First-principles data

At the HSE06 hybrid DFT level, GaInPbF₆ (P312, trigonal) shows a theoretical smallest valence-to-conduction band separation at the same k-point of 4.41 eV, a bandgap calculated with spin–orbit coupling (SOC) of 3.91 eV and a theoretical smallest direct gap including spin–orbit coupling (SOC) of 4.11 eV.
According to r2SCAN meta-GGA, Rh₇Ru₅ (Cmmm, orthorhombic) has an unscreened Drude plasma energy of 6.66 eV, a minimum unscreened plasma energy over polarizations of 6.11 eV, a lowest plasmon energy ħω_pl of 9.56 eV, a localised surface plasmon Q factor (−ε_1/ε_2) for 633 nm light of 0.91, a solar absorptance of an opaque sample of 18 % and a daylight transmittance of a 10 nm film of 8 %.